Task: estimate the r²SCAN result for Ca6ZrO8 in Fm-3m (at 300 K).
Answer: median free path (heat carriers) 64 nm, median speed (heat carriers) 4.3 km/s and median lifetime (heat carriers) 12 ps

Q: What does HSE06 + spin-orbit coupling give for mobile electrons in Al2Pt3Sr in P6/mmm?
A: The Seebeck coefficient at 900 K (doping 1e+18 per cm³) is -2 μV/K, the Seebeck coefficient at 900 K (doping 1e+19 per cm³) is -2 μV/K, the Seebeck coefficient at 900 K (doping 1e+20 per cm³) is -3 μV/K and the Seebeck coefficient at 900 K (doping 1e+21 per cm³) is -7 μV/K.

Q: What does r2SCAN + spin-orbit coupling give for mobile electrons in ZnGeAsP in Cc?
A: The Seebeck coefficient at 900 K (doping 1e+18 per cm³) is -654 μV/K, the Seebeck coefficient at 900 K (doping 1e+19 per cm³) is -461 μV/K, the Seebeck coefficient at 900 K (doping 1e+20 per cm³) is -275 μV/K and the Seebeck coefficient at 900 K (doping 1e+21 per cm³) is -126 μV/K.

Task: estimate the r2SCAN+U result for CrCoSbO6 in P4_2nm (T = 600 K).
Answer: frequency below which heat is carried in 100 nm grains (50%) 123 cm-1 and frequency below which heat is carried in 100 nm grains (90%) 306 cm-1

Task: estimate the HSE06 result for AlGaF6 in R-3.
Answer: electronic permittivity 2.03, refractive index 1.42, birefringence 0.004, reflectance below the gap 0.031 and electronic polarisability 5.41 Å³ per formula unit

Task: estimate the r²SCAN result for ZnS in P63mc (remark: signs depend on the cell's orientation).
Answer: ions' part of the Pockels coefficient (r33) -0.52 pm/V, ions' part of the Pockels coefficient (r13) 0.27 pm/V and ions' part of the Pockels coefficient (r51) 0.27 pm/V

Q: What does r²SCAN give for ZnCu2SiTeSe3 in Cm (T = 300 K)?
A: The median free path (heat carriers) is 140 nm, the median speed (heat carriers) is 2.3 km/s and the median lifetime (heat carriers) is 50 ps.

Task: estimate the r2SCAN+rVV10 result for MnSr2As2 in Ibam (T = 300 K).
Answer: frequency below which heat is carried in 100 nm grains (50%) 59 cm-1 and frequency below which heat is carried in 100 nm grains (90%) 128 cm-1

Task: estimate the r²SCAN result for SnZrSr2O6 in Fm-3m (remark: has imaginary modes; without LO-TO splitting).
Answer: highest zone-center phonon frequency 842 cm-1

Q: What does r²SCAN give for CdP2 in I4_122 (T = 600 K)?
A: The frequency below which heat is carried in 100 nm grains (50%) is 49 cm-1 and the frequency below which heat is carried in 100 nm grains (90%) is 135 cm-1.

Q: What does r2SCAN + spin-orbit coupling give for pilsenite (Bi4Te3) in R-3m (remark: The undoped crystal's own electrons and holes change the coefficient by 10 μV/K or more up to 10¹⁹ per cm³ at 300 K, up to 10²⁰ at 600 K and up to 10²⁰ at 900 K, and the second set's often at heavier doping and lower temperature too. Those values, of which some even have their sign reversed, hang on the overlap, and on giving electrons and holes the same relaxation time. r2SCAN can close a real gap)?
A: The undoped Seebeck coefficient (a, 300 K) is -87 μV/K, the undoped Seebeck coefficient (a, 600 K) is -65 μV/K, the undoped Seebeck coefficient (a, 900 K) is -45 μV/K, the undoped Seebeck coefficient (c, 300 K) is -115 μV/K, the undoped Seebeck coefficient (c, 600 K) is -116 μV/K and the undoped Seebeck coefficient (c, 900 K) is -98 μV/K.

Task: estimate the r²SCAN result for Ni3Ti-type Pt3Ti.
Answer: mean on site force constant (Ti) 112 N/m and mean on site force constant (Pt) 181 N/m